Computed values

## AgCNSe (Pnnm)
DFT-HSE06 results
onset of strong absorption (10 per μm): 4.564 eV
reflectance at 589 nm: 9.969 %
refractive index at 589 nm: 1.923
extinction coefficient at 589 nm: 0.000
refractive index at 193 nm: 2.036
extinction coefficient at 193 nm: 1.306

## CaTiPb2O6 (F-43m)
mBJ results
onset of strong absorption (10 per μm): 3.714 eV
reflectance at 589 nm: 16.55 %
refractive index at 589 nm: 2.372
extinction coefficient at 589 nm: 0.000
refractive index at 193 nm: 2.303
extinction coefficient at 193 nm: 1.769

## antifluorite GeMg2 (Fm-3m), under uniaxial strain of +2% in the [001] direction, other dimensions fixed
DFT-HSE06 results
onset of strong absorption (10 per μm): 2.192 eV
reflectance at 589 nm: 43.86 %
refractive index at 589 nm: 4.907
extinction coefficient at 589 nm: 0.260
refractive index at 193 nm: 0.662
extinction coefficient at 193 nm: 2.309
measured: unstrained GeMg2 (Fm-3m): refractive index 3.73

## C5H3IN2O2 (P1), at 4 GPa
r2SCAN+D3(BJ) results
onset of strong absorption (10 per μm): 1.615 eV
reflectance at 589 nm: 20.83 %
refractive index at 589 nm: 2.552
extinction coefficient at 589 nm: 0.526
refractive index at 193 nm: 1.805
extinction coefficient at 193 nm: 0.759

## CdTiSi2O7 (C2)
v2-sregTM results
onset of strong absorption (10 per μm): 3.422 eV
reflectance at 589 nm: 12.98 %
refractive index at 589 nm: 2.127
extinction coefficient at 589 nm: 0.000
refractive index at 193 nm: 1.980
extinction coefficient at 193 nm: 0.617

## CuN2P (I-42d), -0.8% uniaxial strain parallel to [001]
DFT-r2SCAN results
onset of strong absorption (10 per μm): 3.511 eV
reflectance at 589 nm: 19.03 %
refractive index at 589 nm: 2.548
extinction coefficient at 589 nm: 0.000
refractive index at 193 nm: 2.178
extinction coefficient at 193 nm: 0.996

## Al2MgO4 spinel (Fd-3m), under uniaxial strain of +1.5% in the [111] direction, other dimensions fixed
r2SCAN-L results
remark: doubtful: the k-mesh, or the interpolation on it, may be too coarse
onset of strong absorption (10 per μm): 6.189 eV

## Pt2S4Se2Sn (P3m1)
PBEsol0 results
onset of strong absorption (10 per μm): 2.312 eV
reflectance at 589 nm: 37.31 %
refractive index at 589 nm: 4.137
extinction coefficient at 589 nm: 0.090
refractive index at 193 nm: 2.333
extinction coefficient at 193 nm: 1.627